DFT results

| crystal | space group | case | functional | remark | CQ(⁶⁹Ga) [MHz] |
|---|---|---|---|---|---|
| wurtzite GaN | P63mc | interstitial Co, charge +2, spin 3/2, about C3v symmetry, nucleus: Ga with 4 N at 1.90 to 2.02 Å and 1 Co at 2.58 Å, 2.58 Å from the atom with the most spin, mean of 3 alike | DD-PBE0 on HSE06 geometries | the sign means little, as η is near 1 | -27.2 |